Calculations on the reaction Hf(OiPr)4 → C12H27HfO4* + H* (by C-H scission; Hf(OiPr)4 = tetraisopropoxohafnium) on clean (110) facet of W (1.48 nm² cell) with r²SCAN+rVV10 yield a Bader charge of the reacting W atom at the transition state of 0.26 e, a Bader charge of the reacting C atom at the transition state of -0.25 e and a Bader charge of the reacting H atom at the transition state of -0.14 e.